DFT results

1. In3BP4 (space group R3m): DFT-PBEsol mean density of states in a window of roughly ±0.2 eV centred on E<sub>F</sub> 0.035 states/eV per atom
2. Sc<sub>2</sub>FeZn<sub>4</sub>Ge<sub>2</sub> (space group I4/mmm), keeping the Sc<sub>2</sub>FeAl<sub>4</sub>Ge<sub>2</sub> lattice: LAK mean density of states in a window of roughly ±0.2 eV centred on E<sub>F</sub> 0.382 states/eV per atom, near-E<sub>F</sub> spin polarization -18.87 %, max. atomic spin moment m<sub>s</sub> 2.714 μ_B
3. LiHg2TlTe4 (space group Ama2): DFT-PBEsol energy per atom referenced to the I-42m atomic arrangement 0.335 meV/atom
4. TaWV<sub>2</sub>Se<sub>8</sub> (space group Imm2), FM state: rVV10 heat of formation -0.61 eV/atom